Simulation summary

Within r²SCAN ΔSCF on r²SCAN+rVV10 geometries, a surface Ti atom (bonded to 5 N, and to C of the adsorbate; 0.1 Å above the adsorbate-free surface's top heavy atom) beside intact adsorbed CH3 on clean TiN(100) (θ = 0.86 nm⁻²) (remark: its lab check passed, but had no case like this; its calibration, in a metal, may not carry over) is found to have a Ti 2p3/2 binding energy (referenced to the Fermi level, calibrated to one measured line) of 455.14 eV.

A surface Ti atom (bonded to 9 Ti, and to C and O of the adsorbate; level with the adsorbate-free surface's top heavy atom; one of 3 alike) beside the adsorbed product of the step CoCp(CO)2 → Co(C5H5)(CO)* + CO* on pristine titanium (0001) substrate (θ = 0.84 nm⁻²) was studied in PBEsol ΔSCF on r²SCAN+rVV10 geometries (remark: its lab check passed, but had no case like this; the product may have lower forms), where its Ti 2p3/2 binding energy (referenced to the Fermi level, calibrated to one measured line) equals 453.78 eV and its Ti 2p3/2 core-level shift with respect to the substrate line equals 0.04 eV.

A surface Ti atom (bonded to 4 O, and to S of the adsorbate; 1.5 Å below the adsorbate-free surface's top heavy atom) beside the adsorbed product of the step OH* + H2S → SH* + H2O on hydroxylated anatase TiO2(001), with 4.7 terminal OH per nm² (coverage 0.78 per nm²) was studied in PBEsol ΔSCF on r²SCAN+rVV10 geometries (remark: its lab check passed, but had no case like this; the real surface's full reconstruction is left out; its calibration, in a metal, may not carry over; the product may have lower forms; less sure for a transition metal in a compound), where its binding energy Eb of the titanium 2p3/2 level with respect to the vacuum level of the surface without adsorbates (calibrated to one measured line) equals 462.61 eV.

A surface Ti atom (bonded to 8 Si, and to F of the adsorbate; level with the adsorbate-free surface's top heavy atom) beside intact adsorbed CH3F on bare C54-TiSi2(001) (coverage 0.64 per nm²) was studied in PBEsol ΔSCF on r²SCAN+rVV10 geometries (remark: its lab check passed, but had no case like this; the thin slab distorts; the surface is metastable, as it has a lower form; its calibration, in a metal, may not carry over), where its Ti 2p3/2 binding energy (referenced to the Fermi level, calibrated to one measured line) equals 453.95 eV.

A Ti atom (bonded to 4 O, and to N of the surface) of intact adsorbed Ti(OMe)4 on NH2- and NH-covered beta-phase Si3N4(0001) (6.0 and 6.0 per nm², respectively) (θ = 0.67 nm⁻²) was studied in r²SCAN ΔSCF on r²SCAN+rVV10 geometries (remark: its lab check passed, but had no case like this; its calibration, in a metal, may not carry over; less sure, as electrons probably drifted into a level that the hole pulls down; less sure for a transition metal in a compound), where its binding energy Eb of the titanium 2p3/2 level with respect to the vacuum level of the surface without adsorbates (calibrated to one measured line) equals 461.34 eV.